The (100) facet of RbNaSe [P4/nmm] (thickness t = 9.6 Å) was studied in MGGAC, where its calculated minimum vertical band gap equals 2.917 eV.